Computed values

We ran rev-vdW-DF2 on the reaction SiH3SiH* → SiH3* + SiH* on Si-terminated C49-TiSi2(021) (axes a < c < b) and found that its Si-Si distance in the transition state (breaking bond) is 2.68 Å, its magnitude of the transition state's imaginary frequency (rigid slab) is 61 cm-1, its net Bader charge on the adsorbate in the transition state is -0.46 e and its zero-point correction to the forward barrier is -0.03 eV.
When SiH3SiH2SiH2* dissociation to SiH2SiH2* and SiH3* on the Si termination of ZrSi2(021) (c < a < b setting) is calculated with rev-vdW-DF2, the Si-Si distance in the transition state (breaking bond) is 2.71 Å, the magnitude of the transition state's imaginary frequency (rigid slab) is 231 cm-1, the net Bader charge on the adsorbate in the transition state is -0.34 e and the zero-point correction to the forward barrier is -0.06 eV.